DFT results

## HCuOF (P2<sub>1</sub>/c), neutral vacancy on the oxygen sublattice, supercell of 32 atoms
PBEsol results
net spin magnetization integrated over the cell: 0.000 Bohr magnetons
max. atomic spin moment m<sub>s</sub>: 0.596 Bohr magnetons

## GaFeMnV (F-43m)
PBEsol results
bulk elastic modulus: 235 GPa

## Rh3Ni (Pmmm), neutral Rh-on-Ni antisite, 32-atom cell
SG4 results
DOS near E<sub>F</sub> (about ±0.4 eV): 1.552 states/eV per atom

## LaPtCu4 (F-43m)
rev-vdW-DF2 results
DOS near E<sub>F</sub> (about ±0.4 eV): 0.449 states/eV per atom